First-principles data

BaSrHfZrO<sub>6</sub> (P4<sub>2</sub>/mmc); HSEsol; calculated band gap 4.9 eV
ZnGePAs (R3m), at 2 GPa; PBE+D3(BJ); density of states within about 0.2 eV of the Fermi level 0.067 states/eV per atom